{"formula": "tetragonal P42/nmc ZrO₂ with Lu and Ta substituting 12.5% and 12.5% of the cations, respectively", "case": "σ = 0, single SQS configuration, Zr₂₄Lu₄Ta₄O₆₄", "xc": "r²SCAN", "remark": "not checked against measurements", "shortest axis of the pseudocubic unit cell [Å]": 5.102, "second-longest pseudocubic lattice parameter [Å]": 5.117, "longest edge of the pseudocubic cell [Å]": 5.215}